Calculated properties

HSE run on Zr2RhAu6 intermetallic (C2/m), (100) surface plane, t_film = 12.0 Å finished: vacuum work function = 4.34 eV
HSE run on In2GaTe2Se (I4mm), neutral tellurium-site vacancy (next to 1 Ga and 5 In), 30-atom host supercell finished: average DOS within approximately ±0.4 eV of the Fermi level = 0.277 states/eV per atom